DFT results

ordered PbSi1.5Ge1.5C (R3m)
functional: MS2
DOS near E_F (about ±0.2 eV): 0.196 states/eV per atom

TiPtSe2Te2 (P3m1)
functional: optB88-vdW
calculated band gap: 0.00 eV

PdAu4 (Immm)
functional: HSE
DOS near E_F (about ±0.2 eV): 0.234 states/eV per atom

Ca4CdPb2 (R-3m)
functional: PBEsol+D3(BJ)
calculated band gap: 0.00 eV

CrCo2 (Cm), at 12 GPa
functional: GGA-PBEsol
DOS near E_F (about ±0.2 eV): 1.254 states/eV per atom
spin polarisation of the electronic states near the Fermi level: 3.62 %
maximum local spin moment: 0.338 μB

Hf2N2Se (P63/mmc)
functional: DFT-LDA
effective mass of electrons: 0.42 m₀

SbNbO4 (Cmc21)
functional: GGA-PBEsol
formation energy per atom: -2.12 eV per atom

C18H12Br4 (P-1), +2.4% biaxial strain in the (001) plane
functional: vdW-DF-cx
calculated band gap: 1.58 eV